DFT results

Compound; System; Functional; Remark; Binding energy of S relative to a free S atom (positive if bound), Fermi level at the VBM of amorphous InGaZnO4 [eV]; Detachment energy of sulfur as a free atom when the Fermi level lies at midgap of amorphous InGaZnO4 [eV]
O vacancy with added S near the amorphous HfO2/amorphous InGaZnO4 interface; z = 0.8 Å into amorphous InGaZnO4, with z = 0 at interface 1; HSE; "one site in one model; a nearby site is lower; a lower state of another sort isn't counted; includes a wider rearrangement of the stack; a lower structure may be missing; the passivant doesn't stay bonded at the defect; an unsure charge correction; not checked against measurements"; 10.83; 5.58